DFT results

1. diamond cubic elemental silicon, Ti at an interstitial site, charge +2, spin 1, about C3v symmetry, nucleus: Si with 4 Si at 2.34 to 2.36 Å, 4.82 Å from the atom with the most spin, mean of 3 alike: HSE06 hybrid DFT net spin within the atom's Voronoi cell 0.010 electrons, atomic s spin population ρs (PAW sphere) 0.003 electrons, p-projected spin magnetization within the atom's PAW sphere 0.003 electrons, d-orbital spin population in the atom's PAW sphere 0.001 electrons